First-principles data

Be_i in amorphous Ir45Ta55, relaxed from the largest voids, site-averaged by DFT-r2SCAN (remark: a learned potential made the glass) → μ(Be) at the saddle point, lowest-barrier hop 0 μ_B, distance from Be to its nearest atom at the easiest hop's saddle 2.17 Å